Simulation summary

C2SSbZr4 (P-6m2, #187)
functional: SG4
remark: doubtful: it includes the strain energy of another functional's geometry
formation energy: -1.18 eV per atom

Te3Y2(001) surface (Fddd, #70), 19.3 Å film
functional: DFT-HSE06
⟨dNN⟩: 3.021 Å
slab thickness d between the centres of the outermost atoms: 17.53 Å
smallest interatomic separation: 2.941 Å

Pd3Se4Tl2 (Fmmm, #69)
functional: optPBE-vdW
calculated E_LUMO − E_HOMO: 0.109 eV

Al2Cu4NiTi (Pmmm, #47), Ge_Al center (next to 2 Al, 8 Cu and 2 Ti), under +1% of biaxial strain in the (010) plane ({100} on the underlying tetragonal axes), 25% Ge
functional: DFT-PBEsol
average DOS within approximately ±0.4 eV of the Fermi level: 0.574 states/eV per atom

La2Ni2Sn (P4/mbm, #127)
functional: PET-OMat-S (machine-learned potential)
V/N: 22.5 A^3/atom

AsFeK (P4/nmm, #129)
functional: MACE-MPA-0 (machine-learned potential)
formation energy: -0.24 eV per atom

CsRb2ScF6 (Fm-3m)
functional: DFT-PBEsol
formation energy: -3.24 eV per atom

Ti3Co2RuSi3 (Amm2)
functional: DFT-r2SCAN
density: 6.229 g/cm^3
⟨dNN⟩: 2.408 Å
a-axis length: 3.673 Å
lattice parameter b: 10.45 Å
unit-cell parameter c: 6.208 Å
mean bond length at the Co site for 12-fold coordination: 2.641 Å